r2SCAN+rVV10 gives a surface Si atom (bonded to 4 O, and to N of the adsorbate; 1.4 Å below the adsorbate-free surface's top heavy atom) beside intact adsorbed HNMe2 on a-SiO2 with F coverage of 4.1 nm⁻² (adsorbed at an areal density of 0.69/nm²) (remark: one small patch, and a learned potential made the glass; the surface is metastable, as it has a lower form) a shortest Si–O bond of 1.65 angstrom, a maximum bond distance r_max(Si–O) of 1.71 angstrom and a silicon–nitrogen bond distance to the adsorbate of 2.06 angstrom.